Computed values

Formula	Symmetry	System	Theory	Remark	Equilibrium activation energy of diffusion by Zr vacancies, from its most stable site (Zr-rich) [eV]	Equilibrium activation energy of diffusion by Zr vacancies, from its most stable site (C-rich) [eV]
cubic ZrC (zirconium carbide)	Fm-3m, cubic	Co dissolved, rich limits from the elemental reference phases or the onset of spontaneous vacancy formation, neglecting secondary compound phases	r²SCAN	this method missed its lab check; this route is in doubt	10.88	8.11